HSE predicts that cubic As2Cs3Er [#206] (remark: 4f levels left out) has a calculated direct gap Eg^dir of 1.95 eV and a calculated band gap with SOC of 1.83 eV. HSE gives Mg3ZnTe4 [I-42m] a calculated direct gap Eg^dir of 2.92 eV, a calculated band gap with SOC of 2.63 eV, a crystallographic density Dx of 4.13 g/cm^3 and a ΔE vs. competing phases of 10 meV atom⁻¹. HSE predicts that SbCNS3F6 [P-1] has a calculated direct gap Eg^dir of 2.30 eV and a calculated band gap with SOC of 1.12 eV. HSE gives rhombohedral Be4KP3 [#166] a calculated direct gap Eg^dir of 2.32 eV.